Relaxed structures from a DFT study of an O vacancy near the interface of HfO2 on GaN(0001)

They can include metastable forms and reference structures, such as a clean host or a free molecule. Learned potentials proposed many of the starting structures, and made any amorphous part.

A periodic cell (Ga75H4Hf36N75O72, charge +2), relaxed in HSE06:
262
Lattice="11.4785 0 0 -0.4415 11.47 0 0.3635 -0.1144 23.3649" pbc="T T T"
N 8.916 2.586 0.05
N 10.227 7.863 0.045
N 6.681 0.408 0.082
N 5.76 3.328 0.056
N 2.545 3.956 0.126
N 10.968 4.703 0.111
N 4.878 6.356 0.115
N 1.816 7.009 0.114
N 0.968 10.239 0.089
N 0.542 1.569 0.158
N 7.995 5.612 0.248
N 6.986 8.616 0.2
N 4.142 9.321 0.226
N 9.304 10.911 0.32
N 3.647 0.951 0.391
Ga 4.358 4.536 0.728
Ga 0.527 8.408 0.685
Ga 8.807 9.061 0.73
Ga 8.457 0.827 0.779
Ga 10.701 2.896 0.805
Ga 7.527 3.768 0.78
Ga 1.244 5.259 0.805
Ga 9.825 6.099 0.798
Ga 2.77 10.572 0.785
Ga 5.366 1.595 0.911
Ga 2.219 2.171 0.908
Ga 3.517 7.573 0.906
Ga 5.826 10.064 0.857
Ga 6.631 6.836 0.954
Ga -0.368 11.371 0.992
N 8.455 0.748 2.743
N 7.561 3.8 2.743
N 4.436 4.554 2.712
N 0.501 8.377 2.689
N 8.873 9.119 2.718
N 5.365 1.524 2.825
N 2.253 2.24 2.832
N 10.664 2.989 2.77
N 1.346 5.305 2.757
N 9.769 6.087 2.753
N 6.656 6.838 2.847
N 3.565 7.6 2.819
N 5.815 9.959 2.798
N 2.714 10.646 2.763
N -0.385 11.401 2.878
Ga 6.705 0.256 3.437
Ga 3.592 0.96 3.42
Ga 8.891 2.52 3.405
Ga 5.788 3.321 3.405
Ga 2.685 4.044 3.403
Ga 11.072 4.788 3.405
Ga 8.017 5.572 3.423
Ga 4.879 6.316 3.431
Ga 1.781 7.092 3.405
Ga 10.217 7.877 3.377
Ga 7.123 8.649 3.414
Ga 4.046 9.399 3.41
Ga 0.967 10.12 3.428
Ga 9.297 10.898 3.41
Ga 0.488 1.736 3.464
N 10.217 7.873 5.346
N 6.702 0.226 5.374
N 3.597 0.975 5.366
N 0.494 1.751 5.4
N 8.898 2.518 5.367
N 5.802 3.301 5.354
N 2.704 4.054 5.361
N 11.089 4.808 5.367
N 8.013 5.582 5.372
N 4.907 6.342 5.373
N 1.811 7.102 5.365
N 7.131 8.636 5.365
N 4.045 9.391 5.364
N 0.951 10.145 5.38
N 9.323 10.915 5.361
Ga 8.464 0.728 6.01
Ga 5.371 1.5 5.968
Ga 2.273 2.259 5.982
Ga 10.658 3.034 6.026
Ga 7.574 3.797 5.992
Ga 4.472 4.564 5.994
Ga 1.375 5.322 6.005
Ga 9.779 6.096 6.006
Ga 6.677 6.858 6.002
Ga 3.581 7.617 6.003
Ga 0.491 8.369 6.019
Ga 8.893 9.137 6.015
Ga 5.808 9.906 6
Ga 2.721 10.658 6.001
Ga 11.093 11.425 5.993
N 11.546 -0.024 7.947
N 5.391 1.485 7.909
N 2.286 2.263 7.931
N 7.588 3.796 7.946
N 4.492 4.569 7.939
N 5.811 9.901 7.949
N 8.478 0.72 7.965
N 10.679 3.045 8.002
N 1.387 5.331 7.977
N 9.779 6.098 7.972
N 6.678 6.869 7.963
N 3.586 7.621 7.971
N 0.492 8.374 7.981
N 8.902 9.147 7.974
N 2.726 10.662 7.952
Ga 3.626 0.99 8.527
Ga 5.809 3.267 8.522
Ga 2.732 4.045 8.542
Ga 6.701 0.205 8.57
Ga 0.536 1.744 8.584
Ga 8.9 2.505 8.566
Ga 11.101 4.847 8.628
Ga 8.004 5.596 8.575
Ga 4.914 6.352 8.598
Ga 1.828 7.117 8.61
Ga 10.202 7.876 8.643
Ga 7.137 8.653 8.622
Ga 4.059 9.401 8.603
Ga 0.947 10.174 8.56
Ga 9.364 10.919 8.625
N 6.723 0.188 10.52
N 3.655 0.997 10.458
N 8.909 2.497 10.542
N 5.818 3.246 10.453
N 2.772 4.038 10.487
N 7.977 5.597 10.53
N 0.947 10.192 10.502
N 0.573 1.762 10.571
N 11.118 4.866 10.647
N 4.892 6.357 10.578
N 1.818 7.122 10.609
N 10.2 7.878 10.611
N 7.142 8.67 10.577
N 4.063 9.415 10.578
N 9.396 10.929 10.594
Ga 7.552 3.79 11.017
Ga 8.468 0.68 11.124
Ga 5.418 1.475 11.127
Ga 2.381 2.262 11.095
Ga 10.689 3.039 11.05
Ga 4.537 4.525 11.108
Ga 1.481 5.285 11.134
Ga 0.479 8.446 11.122
Ga 2.718 10.708 11.07
Ga 11.591 -0.025 11.242
Ga 6.675 6.908 11.157
Ga 3.584 7.657 11.207
Ga 9.704 6.118 11.283
Ga 8.894 9.16 11.333
Ga 5.82 9.925 11.267
O 5.418 1.202 12.933
O 10.624 2.849 12.921
O 7.51 3.717 12.89
H 8.852 9.253 12.9
O 2.513 10.985 12.869
O 8.367 0.672 13.039
O 2.531 2.353 13.004
O 4.831 4.259 12.95
O 2.097 5.287 12.958
O 6.407 6.978 13.022
O 0.64 8.627 13.008
O 0.347 0.088 13.133
O 9.232 6.218 13.064
O 3.407 7.905 13.123
O 5.85 9.844 13.164
Hf 8.825 2.526 13.842
Hf 0.708 1.948 13.947
Hf 1.534 7.051 13.912
Hf 6.462 5.159 14.041
Hf 3.904 0.845 14.09
Hf 3.378 4.382 14.342
Hf 5.087 8.074 14.252
Hf 1.209 10.204 14.342
Hf 6.865 11.189 14.538
O 4.718 6.066 14.627
O 11.441 5.97 14.677
Hf 9.435 6.173 14.987
O 8.88 4.134 15.057
O 1.872 0.844 15.168
O 1.51 3.413 15.167
O 3.063 10.513 15.193
O 5.557 0.411 15.438
O 7.723 1.72 15.415
O 10.438 1.88 15.364
O 4.019 2.529 15.433
O 2.421 5.906 15.449
O 1.413 8.289 15.497
O 7.42 6.449 15.558
O 6.313 9.397 15.57
O 6.05 4.128 15.736
O 11.319 10.187 15.821
O 8.471 10.705 15.84
O 4.142 8.393 16.141
O 9.676 7.944 16.183
Hf 0.705 4.918 16.312
Hf 10.695 0.202 16.648
Hf 6.003 2.233 16.594
Hf 7.91 8.826 16.648
O 9.981 5.248 16.831
Hf 4.242 10.48 16.798
Hf 9.351 3.156 16.894
Hf 2.531 2.146 16.969
Hf 2.932 7.121 17.044
Hf 0.007 8.578 17.207
O 4.613 5.817 17.302
O 2.433 4.232 17.362
Hf 6.639 5.472 17.382
O 0.825 1.213 17.544
O 0.751 6.558 17.468
O 7.499 3.402 17.558
O 11.368 3.627 17.643
O 3.519 0.446 17.745
O 6.22 0.355 17.827
O 6.831 7.545 17.878
O 1.955 8.864 17.95
O 9.798 1.446 18.039
O 4.503 2.715 18.091
O 10.501 10.196 18.158
O 7.992 9.674 18.538
O 4.528 9.642 18.686
Hf 3.82 4.682 18.793
Hf 10.369 5.619 18.842
O 8.392 5.846 18.755
O 10.564 7.641 19.046
O 3.068 6.668 19.096
Hf 11.501 2.263 19.187
O 5.855 4.849 19.227
O 2.245 2.625 19.371
Hf 6.274 10.597 19.354
O 10.016 3.713 19.627
Hf 4.034 1.244 19.72
Hf 7.758 7.562 19.716
Hf 2.88 8.963 19.715
Hf 9.574 10.534 19.906
O 11.36 0.565 20.298
O 2.368 10.776 20.337
O 8.252 0.195 20.466
O 6.393 8.913 20.518
O 5.596 0.146 20.68
O 5.458 2.522 20.676
O 1.348 5.099 20.726
O 1.35 7.936 20.823
O 9.013 8.731 20.808
O 3.881 4.701 20.96
O 10.043 5.909 21.017
O 3.978 7.941 21.126
Hf 6.083 4.434 21.159
O 6.836 6.44 21.17
Hf 10.825 7.849 21.226
O 11.081 9.887 21.219
O 11.63 2.854 21.255
O 7.864 3.409 21.256
O 2.871 1.481 21.424
Hf 2.612 6.454 21.384
Hf 2.072 3.373 21.514
Hf 1.391 -0.077 21.646
Hf 7.016 1.434 21.558
Hf 9.949 3.927 21.659
Hf 5.723 8.003 22.151
H 8.237 5.745 22.628
H 3.972 0.935 22.742
H 9.775 10.79 22.677

A periodic cell (Ga75H4Hf36N75O72, charge +1, net moment 1 μB), relaxed in HSE06:
262
Lattice="11.4785 0 0 -0.4415 11.47 0 0.3635 -0.1144 23.3649" pbc="T T T"
N 6.711 0.42 0.095
N 8.941 2.599 0.074
N 5.77 3.363 0.067
N 2.558 3.976 0.101
N 10.966 4.723 0.135
N 4.881 6.391 0.12
N 1.828 7.02 0.137
N 10.238 7.872 0.075
N 0.989 10.251 0.113
N 0.563 1.582 0.189
N 7 8.635 0.193
N 4.162 9.341 0.211
N 8.002 5.63 0.276
N 9.324 10.924 0.341
N 3.661 0.974 0.371
Ga 4.364 4.565 0.721
Ga 0.544 8.424 0.698
Ga 8.816 9.076 0.74
Ga 8.48 0.844 0.794
Ga 10.725 2.908 0.819
Ga 7.54 3.783 0.784
Ga 1.253 5.259 0.8
Ga 9.827 6.11 0.824
Ga 2.791 10.593 0.775
Ga 5.38 1.618 0.89
Ga 2.24 2.199 0.898
Ga 6.63 6.859 0.946
Ga 3.538 7.601 0.902
Ga 5.839 10.075 0.852
Ga -0.341 11.383 1.002
N 4.442 4.572 2.713
N 0.509 8.39 2.701
N 8.881 9.132 2.729
N 8.467 0.761 2.756
N 5.376 1.539 2.812
N 2.267 2.257 2.83
N 10.675 3.002 2.785
N 7.571 3.812 2.752
N 1.354 5.314 2.759
N 9.776 6.101 2.775
N 6.662 6.855 2.846
N 3.573 7.619 2.821
N 5.824 9.972 2.798
N 2.728 10.663 2.761
N -0.374 11.413 2.893
Ga 6.712 0.271 3.433
Ga 3.604 0.976 3.413
Ga 8.901 2.535 3.413
Ga 5.794 3.335 3.4
Ga 2.694 4.057 3.405
Ga 11.082 4.8 3.413
Ga 8.019 5.587 3.427
Ga 4.885 6.332 3.429
Ga 1.791 7.102 3.402
Ga 10.225 7.891 3.386
Ga 7.129 8.662 3.417
Ga 4.055 9.416 3.411
Ga 0.981 10.134 3.43
Ga 9.308 10.911 3.417
Ga 0.504 1.749 3.467
N 6.705 0.238 5.373
N 3.603 0.988 5.362
N 0.502 1.761 5.405
N 8.903 2.528 5.375
N 5.806 3.31 5.351
N 2.708 4.063 5.364
N 11.094 4.817 5.375
N 8.015 5.592 5.377
N 4.911 6.352 5.373
N 1.814 7.11 5.365
N 10.22 7.884 5.355
N 7.134 8.647 5.369
N 4.048 9.403 5.366
N 0.957 10.155 5.382
N 9.328 10.925 5.369
Ga 8.467 0.738 6.013
Ga 5.373 1.511 5.97
Ga 2.28 2.267 5.988
Ga 10.664 3.042 6.032
Ga 7.576 3.805 5.995
Ga 4.477 4.572 5.994
Ga 1.379 5.331 6.01
Ga 9.783 6.105 6.01
Ga 6.68 6.868 6.003
Ga 3.582 7.626 6
Ga 0.497 8.38 6.022
Ga 8.896 9.148 6.021
Ga 5.811 9.919 6.001
Ga 2.724 10.674 6.001
Ga 11.1 11.435 5.997
N 5.387 1.495 7.91
N 2.288 2.267 7.937
N 7.588 3.8 7.948
N 4.494 4.571 7.937
N 5.807 9.911 7.949
N 2.722 10.677 7.949
N 11.546 -0.017 7.952
N 8.475 0.726 7.967
N 10.68 3.048 8.007
N 1.387 5.334 7.979
N 9.782 6.104 7.975
N 6.678 6.874 7.964
N 3.582 7.625 7.965
N 0.492 8.384 7.982
N 8.899 9.155 7.978
Ga 3.628 0.997 8.546
Ga 5.81 3.272 8.534
Ga 2.734 4.049 8.548
Ga 6.696 0.218 8.573
Ga 0.539 1.749 8.596
Ga 8.901 2.51 8.572
Ga 11.101 4.849 8.636
Ga 8.006 5.598 8.576
Ga 4.91 6.355 8.592
Ga 1.822 7.122 8.611
Ga 10.202 7.884 8.646
Ga 7.132 8.66 8.622
Ga 4.047 9.409 8.592
Ga 0.948 10.183 8.572
Ga 9.363 10.927 8.629
N 6.711 0.204 10.518
N 3.658 1.002 10.477
N 8.906 2.496 10.545
N 5.818 3.249 10.465
N 2.772 4.038 10.489
N 7.983 5.594 10.526
N 0.945 10.199 10.511
N 0.574 1.763 10.578
N 11.114 4.862 10.65
N 4.886 6.354 10.563
N 1.801 7.12 10.602
N 10.195 7.887 10.609
N 7.124 8.675 10.575
N 4.035 9.416 10.55
N 9.392 10.936 10.595
Ga 7.554 3.791 11.033
Ga 8.459 0.681 11.124
Ga 2.382 2.266 11.119
Ga 10.686 3.035 11.066
Ga 4.535 4.528 11.121
Ga 1.478 5.28 11.137
Ga 6.673 6.897 11.139
Ga 0.473 8.455 11.137
Ga 2.714 10.714 11.1
Ga 5.413 1.484 11.172
Ga 3.572 7.656 11.181
Ga 5.784 9.938 11.236
Ga 11.587 -0.023 11.261
Ga 9.707 6.125 11.285
Ga 8.881 9.165 11.33
O 10.619 2.817 12.925
O 7.516 3.7 12.903
H 8.832 9.273 12.889
O 2.519 11.002 12.896
O 8.343 0.646 13.042
O 5.422 1.231 12.984
O 2.53 2.372 13.02
O 4.823 4.233 12.956
O 2.089 5.27 12.954
O 6.41 6.906 12.988
O 0.638 8.639 13.018
O 0.343 0.078 13.146
O 9.254 6.245 13.059
O 3.395 7.875 13.075
O 5.677 9.923 13.1
Hf 8.821 2.498 13.873
Hf 1.545 7.051 13.888
Hf 0.718 1.932 13.962
Hf 6.463 5.114 14.08
Hf 3.935 0.815 14.169
Hf 5.122 8.032 14.178
Hf 3.371 4.355 14.345
Hf 1.244 10.206 14.39
Hf 6.875 11.114 14.501
O 4.718 6.052 14.618
O 11.455 5.975 14.663
O 8.927 4.13 15.039
Hf 9.449 6.196 14.986
O 6.768 9.039 14.993
O 1.894 0.825 15.158
O 1.511 3.403 15.192
O 3.106 10.484 15.219
O 10.448 1.869 15.359
O 2.435 5.923 15.429
O 7.737 1.736 15.461
O 4.015 2.51 15.463
O 1.467 8.285 15.486
O 5.629 0.355 15.553
O 7.442 6.351 15.577
O 6.022 4.122 15.78
O 8.521 10.739 15.785
O -0.095 10.203 15.912
O 4.297 8.422 16.138
O 9.71 7.949 16.169
Hf 0.718 4.94 16.303
Hf 7.85 8.875 16.584
Hf 10.65 0.2 16.65
Hf 6.016 2.231 16.681
O 10.003 5.263 16.826
Hf 9.366 3.166 16.877
Hf 4.275 10.433 16.882
Hf 2.514 2.186 17.024
Hf 2.964 7.171 16.999
Hf -0.041 8.553 17.212
O 2.446 4.322 17.349
O 4.679 5.915 17.321
O 6.362 10.115 17.297
Hf 6.703 5.472 17.399
O 0.807 1.193 17.538
O 0.745 6.58 17.463
O 7.528 3.445 17.562
O 11.381 3.643 17.64
O 3.521 0.5 17.708
O 7.059 7.559 17.949
O 1.965 8.885 17.914
O 9.785 1.47 18.024
O 4.428 2.826 18.104
O 10.227 10.116 18.139
O 6.034 0.857 18.31
Hf 3.848 4.756 18.767
Hf 10.434 5.586 18.838
O 8.448 5.731 18.783
O 4.396 9.817 18.854
O 3.044 6.72 19.061
O 10.552 7.616 19.074
Hf 11.524 2.262 19.186
O 5.886 4.876 19.244
O 2.128 2.683 19.323
Hf 6.327 10.56 19.271
Hf 4.288 1.175 19.599
O 10.082 3.721 19.665
Hf 2.824 8.924 19.727
Hf 7.893 7.419 19.802
Hf 9.603 10.543 19.989
O 11.412 0.547 20.282
O 6.473 8.862 20.425
O 2.309 10.705 20.375
O 8.319 0.166 20.451
O 5.534 2.506 20.676
O 5.675 0.081 20.765
O 1.318 5.122 20.765
O 9.037 8.731 20.834
O 3.88 4.698 20.925
O 1.346 7.904 20.88
O 9.98 5.939 21.035
O 3.992 7.91 21.122
Hf 6.129 4.385 21.16
O 6.866 6.411 21.235
O 2.939 1.479 21.347
O 11.662 2.83 21.294
O 7.916 3.408 21.276
Hf 10.842 7.843 21.271
O 11.096 9.887 21.283
Hf 2.123 3.338 21.43
Hf 2.624 6.427 21.429
Hf 7.062 1.366 21.537
Hf 1.436 -0.05 21.643
Hf 9.989 3.934 21.684
Hf 5.744 8.028 22.096
H 3.978 0.962 22.719
H 8.255 5.745 22.651
H 9.814 10.798 22.701

A periodic cell (Ga75H4Hf36N75O72), relaxed in HSE06:
262
Lattice="11.4785 0 0 -0.4415 11.47 0 0.3635 -0.1144 23.3649" pbc="T T T"
N 6.712 0.416 0.097
N 8.942 2.595 0.083
N 5.775 3.36 0.08
N 2.561 3.969 0.107
N 10.969 4.716 0.148
N 4.883 6.381 0.128
N 1.827 7.018 0.144
N 10.238 7.868 0.094
N 0.981 10.247 0.114
N 0.559 1.581 0.194
N 6.992 8.633 0.208
N 4.157 9.339 0.223
N 8.001 5.632 0.277
N 9.322 10.92 0.339
N 3.658 0.971 0.368
Ga 4.368 4.56 0.716
Ga 0.544 8.423 0.7
Ga 8.81 9.073 0.734
Ga 8.478 0.839 0.791
Ga 10.724 2.904 0.821
Ga 7.543 3.781 0.78
Ga 1.256 5.253 0.799
Ga 9.828 6.104 0.825
Ga 2.784 10.589 0.765
Ga 5.381 1.615 0.882
Ga 2.237 2.194 0.895
Ga 6.624 6.856 0.947
Ga 3.544 7.599 0.896
Ga 5.832 10.072 0.85
Ga -0.343 11.378 0.995
N 4.442 4.568 2.718
N 0.509 8.386 2.707
N 8.878 9.129 2.731
N 8.466 0.757 2.758
N 5.375 1.534 2.811
N 2.265 2.252 2.832
N 10.674 2.998 2.791
N 7.572 3.809 2.755
N 1.354 5.311 2.763
N 9.775 6.096 2.78
N 3.573 7.614 2.822
N 5.823 9.97 2.803
N 2.725 10.66 2.761
N 6.661 6.851 2.851
N -0.377 11.408 2.891
Ga 6.71 0.267 3.431
Ga 3.604 0.972 3.409
Ga 8.899 2.531 3.411
Ga 5.794 3.33 3.395
Ga 2.695 4.053 3.403
Ga 11.082 4.796 3.411
Ga 8.018 5.583 3.428
Ga 4.885 6.328 3.428
Ga 1.792 7.098 3.4
Ga 10.223 7.888 3.384
Ga 7.127 8.659 3.415
Ga 4.053 9.412 3.406
Ga 0.98 10.131 3.427
Ga 9.307 10.907 3.415
Ga 0.502 1.743 3.463
N 6.704 0.234 5.374
N 3.603 0.984 5.361
N 0.5 1.756 5.404
N 8.901 2.523 5.376
N 5.806 3.306 5.351
N 2.708 4.06 5.364
N 11.094 4.813 5.377
N 8.014 5.588 5.38
N 4.911 6.348 5.376
N 1.815 7.106 5.365
N 10.219 7.881 5.356
N 7.133 8.643 5.371
N 4.048 9.399 5.365
N 0.957 10.152 5.383
N 9.327 10.921 5.37
Ga 8.465 0.734 6.013
Ga 5.374 1.508 5.97
Ga 2.279 2.264 5.983
Ga 10.662 3.038 6.031
Ga 7.576 3.801 5.995
Ga 4.477 4.568 5.993
Ga 1.379 5.327 6.008
Ga 9.782 6.101 6.01
Ga 6.679 6.865 6.006
Ga 3.583 7.623 6
Ga 0.497 8.376 6.019
Ga 8.894 9.144 6.021
Ga 5.81 9.915 6.001
Ga 2.725 10.669 5.999
Ga 11.098 11.43 5.995
N 11.544 -0.022 7.949
N 5.388 1.491 7.91
N 2.287 2.265 7.93
N 7.588 3.796 7.948
N 4.493 4.568 7.938
N 2.724 10.672 7.947
N 8.473 0.72 7.967
N 10.677 3.044 8.005
N 1.386 5.331 7.977
N 9.781 6.1 7.974
N 6.679 6.87 7.968
N 3.584 7.622 7.965
N 0.494 8.379 7.979
N 8.898 9.151 7.979
N 5.808 9.907 7.951
Ga 3.626 0.995 8.54
Ga 5.81 3.27 8.536
Ga 2.732 4.045 8.546
Ga 6.695 0.212 8.58
Ga 0.539 1.745 8.59
Ga 8.897 2.503 8.576
Ga 11.101 4.845 8.635
Ga 8.007 5.593 8.581
Ga 4.91 6.352 8.598
Ga 1.826 7.118 8.613
Ga 10.203 7.88 8.644
Ga 7.132 8.656 8.629
Ga 4.049 9.405 8.598
Ga 0.948 10.179 8.566
Ga 9.361 10.924 8.633
N 6.708 0.197 10.526
N 3.653 1.003 10.466
N 8.9 2.485 10.546
N 5.819 3.248 10.464
N 2.768 4.035 10.484
N 7.986 5.587 10.531
N 0.946 10.195 10.502
N 0.574 1.76 10.564
N 11.114 4.857 10.646
N 4.886 6.351 10.567
N 1.809 7.117 10.6
N 10.199 7.882 10.602
N 7.126 8.67 10.581
N 4.04 9.413 10.556
N 9.389 10.933 10.596
Ga 7.555 3.784 11.043
Ga 8.453 0.669 11.147
Ga 2.378 2.263 11.121
Ga 10.683 3.027 11.059
Ga 4.529 4.524 11.121
Ga 1.476 5.279 11.139
Ga 6.676 6.891 11.148
Ga 0.478 8.45 11.128
Ga 2.715 10.714 11.092
Ga 5.407 1.483 11.167
Ga 3.578 7.655 11.205
Ga 11.588 -0.024 11.254
Ga 9.712 6.122 11.29
Ga 8.887 9.158 11.334
Ga 5.786 9.932 11.257
O 10.613 2.794 12.907
O 7.52 3.684 12.912
O 4.795 4.218 12.948
H 8.853 9.258 12.89
O 2.519 11.016 12.879
O 5.393 1.24 12.971
O 2.517 2.378 13.015
O 2.074 5.272 12.952
O 6.42 6.895 12.992
O 0.647 8.633 13.003
O 0.345 0.081 13.125
O 8.326 0.619 13.063
O 9.278 6.259 13.06
O 3.415 7.875 13.091
O 5.698 9.9 13.124
Hf 8.828 2.476 13.882
Hf 1.551 7.051 13.895
Hf 0.71 1.937 13.969
Hf 6.436 5.089 14.08
Hf 3.924 0.828 14.173
Hf 5.168 8.037 14.207
Hf 3.356 4.351 14.354
Hf 1.243 10.206 14.357
O 4.71 6.044 14.614
Hf 6.88 11.093 14.568
O 11.451 5.996 14.685
O 9.012 4.105 15.025
Hf 9.435 6.203 14.996
O 6.799 9.04 15.064
O 1.876 0.815 15.15
O 1.495 3.42 15.186
O 3.095 10.482 15.195
O 10.467 1.848 15.341
O 2.425 5.924 15.433
O 7.745 1.737 15.48
O 3.978 2.521 15.46
O 7.437 6.252 15.536
O 1.465 8.287 15.484
O 5.601 0.38 15.551
O 5.993 4.094 15.772
O -0.121 10.18 15.839
O 8.548 10.787 15.818
O 4.284 8.411 16.134
O 9.692 7.949 16.199
Hf 0.701 4.952 16.321
Hf 10.712 0.211 16.653
Hf 6.023 2.232 16.695
Hf 7.906 8.985 16.721
Hf 9.374 3.159 16.872
O 9.979 5.271 16.852
Hf 4.236 10.416 16.874
Hf 2.521 2.213 17.047
Hf 2.964 7.16 17.004
Hf -0.03 8.574 17.182
O 6.288 10.185 17.232
O 4.664 5.904 17.316
O 2.438 4.347 17.354
Hf 6.691 5.483 17.392
O 0.717 6.593 17.497
O 0.841 1.183 17.554
O 7.54 3.471 17.552
O 11.383 3.598 17.591
O 3.549 0.525 17.708
O 6.991 7.543 17.86
O 1.995 8.893 17.896
O 9.798 1.464 18.011
O 4.424 2.841 18.103
O 10.384 10.144 18.125
O 6.093 0.929 18.35
Hf 3.84 4.758 18.782
O 8.406 5.785 18.82
Hf 10.372 5.628 18.855
O 4.396 9.849 18.854
O 3.052 6.727 19.067
O 10.445 7.656 19.101
Hf 11.518 2.257 19.184
O 5.876 4.868 19.233
Hf 6.374 10.577 19.222
O 2.122 2.716 19.316
Hf 4.337 1.178 19.606
O 10.086 3.732 19.642
Hf 7.876 7.574 19.712
Hf 2.837 8.926 19.724
Hf 9.571 10.48 19.943
O 11.382 0.543 20.264
O 8.341 0.182 20.446
O 6.416 8.911 20.428
O 2.289 10.687 20.379
O 5.547 2.527 20.686
O 5.698 0.091 20.767
O 1.345 5.108 20.771
O 3.897 4.711 20.937
O 1.331 7.89 20.861
O 9.01 8.737 20.944
Hf 6.154 4.423 21.141
O 10.052 5.908 21.065
O 3.984 7.919 21.137
O 6.861 6.462 21.196
O 2.945 1.473 21.326
O 11.671 2.824 21.288
O 7.932 3.432 21.279
Hf 10.822 7.846 21.289
O 11.098 9.88 21.265
Hf 2.137 3.335 21.422
Hf 2.619 6.436 21.432
Hf 7.075 1.363 21.524
Hf 1.403 -0.051 21.609
Hf 10.001 3.929 21.671
Hf 5.764 8.023 22.073
H 3.969 0.959 22.716
H 8.263 5.75 22.652
H 9.8 10.794 22.696
